We ran r2SCAN meta-GGA on La$_3$Y$_3$Si$_4$ (space group Amm2) and found that its ρ × λ (worst axis) is 38.6 ×10⁻¹⁶ Ω m² and its transport spin polarization is 20 %.
When Y$_2$RuAg (space group P4/mmm) is calculated with r2SCAN meta-GGA, the ρ × λ (worst axis) is 17.2 ×10⁻¹⁶ Ω m².